Simulation summary

crystal & symmetry & method & result \\
\hline
HgSnAs2 & Pmm2 & SevenNet-0 (machine-learned potential) & average volume per atom 30.1 Å^3/atom \\
Mg2PdAl & P63/mmc & OFR2 & average volume per atom 17.7 Å^3/atom \\
monoclinic As$_3$BiSe$_6$ & No. 11 & evGW0@r2SCAN & calculated lowest direct bandgap 1.196 eV \\
orthorhombic C$_2$TiZr$_2$ & No. 71 & HSE12 & average volume per atom 14.2 Å^3/atom \\